First-principles data

compound	symmetry	case	functional	remark	result
InAlS<sub>2</sub>	I4/mcm, tetragonal	neutral vacancy on the S sublattice (V<sub>S</sub>), simulation box of 32 atoms	DFT-LDA	-	density of states within about 0.4 eV of the Fermi level 0.149 states/eV per atom
Mo10B5C	P2	close pair	r2SCAN+D3(BJ)-ATM	-	density of states within about 0.4 eV of the Fermi level 0.508 states/eV per atom
Ca<sub>2</sub>Pt<sub>7</sub>GaSi<sub>3</sub>	I-4m2, tetragonal	-	GGA-PBEsol	-	density of states within about 0.4 eV of the Fermi level 0.280 states/eV per atom
La<sub>2</sub>Pd<sub>5</sub>Si<sub>2</sub>	P4/mmm, tetragonal	neutral vacancy on the Pd sublattice (V<sub>Pd</sub>) (12-fold site), simulation box of 36 atoms	BEEF-vdW	-	density of states within about 0.4 eV of the Fermi level 0.469 states/eV per atom
Sr<sub>2</sub>Rh<sub>4</sub>CuSb<sub>3</sub>	P-4m2, tetragonal	-	HSE	-	density of states within about 0.4 eV of the Fermi level 0.495 states/eV per atom
TaBSe	R-3m, rhombohedral	-	r2SCAN+rVV10+SOC	-	density of states within about 0.4 eV of the Fermi level 0.186 states/eV per atom
Co3Si	P63/mmc	Ag substituting for Co, 1 in 18	BEEF-vdW	-	density of states within about 0.4 eV of the Fermi level 1.421 states/eV per atom
ZrRuAu<sub>2</sub>	P4/mmm, tetragonal	neutral Au-on-Zr antisite defect (Au<sub>Zr</sub>), simulation box of 32 atoms	GGA-PBEsol	doubtful	density of states within about 0.4 eV of the Fermi level 0.412 states/eV per atom
TaNiTe<sub>2</sub>	Pmna, orthorhombic	neutral Ta interstitial (Ta<sub>i</sub>), simulation box of 32 atoms	r2SCAN+rVV10	-	density of states within about 0.4 eV of the Fermi level 0.427 states/eV per atom
Ca5Ir3O12	P-62m	Pb substituting for Ir, 1 in 6	DFT-LDA	-	density of states within about 0.4 eV of the Fermi level 0.549 states/eV per atom
iron tetraboride (FeB<sub>4</sub>)	Pnnm, orthorhombic	P incorporated on the B sublattice (P<sub>B</sub>) (6-fold site), 12.5% P doping	DFT-LDA	-	density of states within about 0.4 eV of the Fermi level 0.398 states/eV per atom; spin polarisation near the Fermi level -0.28 %; net spin moment of the cell 0.407 μB; largest spin moment on one atom 0.463 μB
Ru<sub>6</sub>CoRhAl<sub>8</sub>	Cmmm, orthorhombic	-	GGA-PBEsol	doubtful	density of states within about 0.4 eV of the Fermi level 0.645 states/eV per atom
Cr<sub>4</sub>SbSe<sub>8</sub>	R-3m, rhombohedral	Te incorporated on the Se sublattice (Te<sub>Se</sub>) (3-fold site), sublattice concentration 1/16	AM05	-	density of states within about 0.4 eV of the Fermi level 0.435 states/eV per atom; spin polarisation near the Fermi level 83.18 %; net spin moment of the cell 22.15 μB; largest spin moment on one atom 3.170 μB
Ti<sub>2</sub>NbPd<sub>9</sub>	P4/mmm, tetragonal	neutral vacancy on the Nb sublattice (V<sub>Nb</sub>), simulation box of 48 atoms	r2SCAN+SOC	doubtful	density of states within about 0.4 eV of the Fermi level 0.578 states/eV per atom
Sc5Si3	P63/mcm	Mg substituting for Sc (15-fold site), 1 in 20	HSE	-	density of states within about 0.4 eV of the Fermi level 0.416 states/eV per atom
Mn<sub>2</sub>PtNi<sub>5</sub>	Pbam, orthorhombic	-	GGA-PBEsol	-	density of states within about 0.4 eV of the Fermi level 1.091 states/eV per atom; spin polarisation near the Fermi level 17.94 %; largest spin moment on one atom 3.145 μB
Nb<sub>8</sub>AgAu<sub>23</sub>	I4mm, tetragonal	-	rev-vdW-DF2	-	density of states within about 0.4 eV of the Fermi level 0.552 states/eV per atom
Ir5Pd	P-3m1	-	SCAN	-	density of states within about 0.4 eV of the Fermi level 0.897 states/eV per atom
Sc4IrBi2	C2/c	Cu substituting for Ir, 1 in 4	HSE	doubtful: the cell isn't fully relaxed	density of states within about 0.4 eV of the Fermi level 0.450 states/eV per atom
MgHf3Pd12	P4/mmm	-	OFR2	doubtful	density of states within about 0.4 eV of the Fermi level 0.400 states/eV per atom
NbMo<sub>3</sub>S<sub>3</sub>Se<sub>5</sub>	Cm, monoclinic	-	DFT-LDA	-	density of states within about 0.4 eV of the Fermi level 0.338 states/eV per atom
HfIr<sub>2</sub>Zn	Fm-3m, cubic	neutral vacancy on the Zn sublattice (V<sub>Zn</sub>), simulation box of 32 atoms	GGA-PBEsol	doubtful	density of states within about 0.4 eV of the Fermi level 0.269 states/eV per atom
TiRu<sub>2</sub>Ni	P4/mmm, tetragonal	-	GGA-PBEsol	-	density of states within about 0.4 eV of the Fermi level 0.961 states/eV per atom
Mo<sub>3</sub>Zn	Pm-3n, cubic	neutral interstitial O atom (O<sub>i</sub>), simulation box of 32 atoms	r²SCAN	-	density of states within about 0.4 eV of the Fermi level 0.614 states/eV per atom